Calculated properties

When HfSnS4 [Cmmm] (-1.5% uniaxial strain along [100]) is calculated with optB88-vdW, the density of states within about 0.2 eV of the Fermi energy is 0.079 states/eV per atom.

We ran PBE on MnCu3 [Pm-3m] (remark: not the ground state) and found that its density of states within about 0.2 eV of the Fermi energy is 0.670 states/eV per atom, its spin polarization near the Fermi level is -59.16 %, its Hill-averaged shear modulus G_H is 47.35 GPa, its aggregate Young's modulus Y (VRH) is 125.9 GPa, its elastic constant C11 is 153.2 GPa and its elastic constant C12 is 107.8 GPa.

When WHfO4 [Cmmm] is calculated with LDA, the density of states within about 0.2 eV of the Fermi energy is 0.694 states/eV per atom.

When Ti2SSe2Te [P3m1] (-1.5% biaxial strain in the (0001) plane) is calculated with optB88-vdW, the density of states within about 0.2 eV of the Fermi energy is 0.623 states/eV per atom.

We ran r²SCAN+rVV10 on YCd3 [Fm-3m] (at 4 GPa) and found that its density of states within about 0.2 eV of the Fermi energy is 0.283 states/eV per atom and its mean carrier speed at the Fermi energy is 9.309 10⁵ m/s.

When In3PSb2 [I4/mmm] is calculated with r²SCAN+D3(BJ), the density of states within about 0.2 eV of the Fermi energy is 0.551 states/eV per atom.

When hcp Re [P6_3/mmc] is calculated with rev-vdW-DF2, the density of states within about 0.2 eV of the Fermi energy is 0.794 states/eV per atom.

When CaCu3Zn2 intermetallic [Cmmm] is calculated with PBEsol, the density of states within about 0.2 eV of the Fermi energy is 0.445 states/eV per atom.